When a 2D sheet of VS<sub>2</sub> is calculated with DFT (LDA), the average DOS within approximately ±0.2 eV of the Fermi level is 0.803 states/eV per atom and the maximum atom-resolved spin moment is 0.000 μB.
When Cd2SeS in Pmn21 (+0.5% biaxial strain in the (001) plane) is calculated with MACE-MPA-0 (machine-learned potential), the cell volume per atom is 28 Å^3/atom.
We ran DFT-PBEsol on BaHgPb in C2/m ((001) plane strained biaxially by +4.5%) and found that its total energy per atom referenced to zero strain is 25.81 meV per atom and its direction-averaged in-plane stress σ<sub>ip</sub> (positive for tension) is 2.721 GPa.
When Na<sub>2</sub>TaNbO<sub>6</sub> in Fm-3m is calculated with SevenNet-l3i5 (machine-learned potential), the frequency of the lowest Γ-point optical mode (negative values denote imaginary frequencies) is -125.7 1/cm.
When GeZn<sub>6</sub>O<sub>7</sub> in C2/m is calculated with DFT (LDA), the enthalpy of formation is -1.7 eV atom⁻¹.
We ran DFT-PBE on MnCd<sub>3</sub> in P4/mmm (shear strain of +0.75% between the [100] and [001] directions) and found that its average DOS within approximately ±0.4 eV of the Fermi level is 0.519 states/eV per atom, its maximum atom-resolved spin moment is 3.691 μB, its total energy per atom referenced to zero strain is 0.120 meV per atom and its shear stress is 0.253 GPa.
When Zr2SiN3 in P-3m1 is calculated with DFT-PBEsol, the cell volume per atom is 10 Å^3/atom.
When half-Heusler NbFeSb (shear strain of +4.5% between the [001] and [110] directions) is calculated with DFT (r2SCAN) (remark: without LO-TO splitting), the highest Γ-point phonon frequency is 277 1/cm.